trigonal In2Au2Sn (space group No. 164) | r²SCAN | density of states within about 0.2 eV of the Fermi level: 0.359 states/eV per atom
ScAgTe2 (space group P-421m), (001) surface, 18.2 Å film | mBEEF (remark: doubtful: it includes the strain energy of another functional's geometry) | surface energy: 0.27 J/m²
triclinic Nb3Te2Se4 (space group No. 1) | HSE06+D3(BJ) | volume: 21.7 Å³ per atom
tetragonal Zr3Pd2In (110) surface (space group No. 123), 4.4 Å film | HSE06 | theoretical band gap: 0.00 eV
hexagonal NpI3 (space group No. 176) | HSE06 (remark: not the ground state) | largest spin moment on one atom: 3.977 μB
Ta2Fe3Co (space group P63/mmc) | PBEsol | elastic constant C13: 151.4 GPa | elastic constant C33: 410.4 GPa | elastic constant C44: 94.06 GPa | largest spin moment on one atom: 1.003 μB | Poisson's ratio (Hill average): 0.300 | longitudinal speed of sound in a polycrystal: 5.561 km/s
tetragonal YAlGe (space group No. 139), Al-site Cd, 1 in 10 | rev-vdW-DF2 (remark: doubtful: it includes the strain energy of another functional's geometry) | substitution energy: 0.29 eV
tetragonal TiNi5Cu2 (100) surface (space group No. 139), 3.6 Å film | EAM (force field) | surface energy: 1.74 J/m²